Computed values

crystal & case & functional & remark & log10 of the ZPE-corrected forward rate constant in s⁻¹ at 125 °C & log10 of the ZPE-corrected forward rate constant in s⁻¹ at 400 °C & log10 of the ZPE-corrected reverse rate constant in s⁻¹ at 125 °C & log10 of the ZPE-corrected reverse rate constant in s⁻¹ at 400 °C \\
\hline
Si DB backed by three O atoms near the Si0.75Ge0.25(001)/SiO2 interface, Si0.75Ge0.25 strained to Si & 3.6 Å into the amorphous SiO2 from interface 2, total charge 0, reaction: Si-H → bare Si + H on a nearby anion & HISS + transition-state theory with a kT/h prefactor & one path at one site in one model; the same calculation in HSE06 missed its lab check & -37.6 & -16.7 & -2.7 & 3.9 \\
missing O atom near the interface of amorphous Al2O3 with amorphous InGa3Zn2O8 & 1.3 Å into the amorphous Al2O3 from interface 2, total charge 0, reaction: the O vacancy + H2 → 2 H on its cations & HISS + transition-state theory with a kT/h prefactor & one path at one site in one model; not checked against measurements & 9.3 & 11.0 & -11.4 & -1.3 \\
missing O atom near the interface of amorphous Al2O3 with amorphous InGaZn4O7 & 1.0 Å into the amorphous InGaZn4O7 from interface 1, total charge +2, reaction: H in the O vacancy + H on a nearby anion → the vacancy + H2 & HSE06 + transition-state theory with a kT/h prefactor & one path at one site in one model; not checked against measurements & 3.0 & 7.3 & 4.9 & 8.4 \\
near-interface O vacancy in a-Al2O3/β-Ga2O3(-201) & 1.1 Å into the β-Ga2O3 from interface 1, total charge 0, reaction: the O vacancy + H2 → 2 H on its cations & r2SCAN+rVV10 + transition-state theory with a kT/h prefactor & one path at one site in one model; not checked against measurements & 10.9 & 12.0 & -3.9 & 3.2 \\